| compound | symmetry | case | method | IP [eV] | experimental value |
|---|---|---|---|---|---|
| arsenopyrite-type RhP2 | - | (100) slab, P-terminated, with Rh beneath, from the bulk band edges | r²SCAN | 5.3 | - |
| C8H8CoN4O2S2 | P2_1/c | (001) slab, HO-terminated, with H beneath, from the bulk band edges | r²SCAN+rVV10 | 5.6 | - |
| BaSe | Pm-3m | (110) surface, ending in BaSe over BaSe, from the bulk band edges | r²SCAN+rVV10 | 4.1 | BaSe (cubic, Fm-3m): ionisation energy = 4.7 eV (298 K, photoelectric threshold) |
| BiSbO3 | Pnnm | (100) slab, Bi-terminated, with Sb beneath, from the bulk band edges | r²SCAN+rVV10 | 5.1 | - |
| ordered MgSn0.5Si0.5As2 | I-4 | (001) slab, terminated by a half-occupied layer of MgSn, with 2 As beneath, from the bulk band edges | HSE | 5.7 | - |
| CdNaSb | Pnma | (100) slab, Na-terminated, with Cd beneath, from the bulk band edges | r²SCAN+rVV10 | 2.9 | - |
| HgAg2SiTe2Se2 | C2 | (100) slab, Ag-terminated, with Te beneath, from the bulk band edges | r²SCAN+rVV10 | 5.0 | - |
| AlNaK2P2 | Ibam | (101) slab, P-terminated, with K2NaAl beneath, from the bulk band edges | HSE | 3.7 | - |